{"formula": "Sr₄O₃F₂", "sg": "C2/m", "xc": "r2SCAN meta-GGA", "formation enthalpy [eV atom⁻¹]": -3.32}
{"formula": "KO₃", "sg": "P2₁", "xc": "MACE-MPA-0 (machine-learned potential)", "remark": "doubtful: it relaxed to a cell whose proportions differ from the given one's by over 8%", "formation enthalpy [eV atom⁻¹]": -0.82, "experimental value": "KO3 (I4/mcm): formation enthalpy = -0.673 eV/atom (298 K)"}